{"compound": "Mg2PN3", "space_group": "#36", "system": "-1% [001] uniaxial strain", "method": "MACE-MPA-0 (machine-learned potential)", "energy difference ΔE with respect to the unstrained lattice [meV atom⁻¹]": 0.562, "σ_uniaxial (tensile > 0) [GPa]": -1.606}
{"compound": "beryllium cadmium zinc sulfide Be2CdZn2S5", "space_group": "#160", "system": "(11-20) in-plane biaxial strain of +2%", "method": "r2SCAN+D4", "energy difference ΔE with respect to the unstrained lattice [meV atom⁻¹]": 7.179, "mean in-plane normal stress in the tension-positive convention [GPa]": 3.086}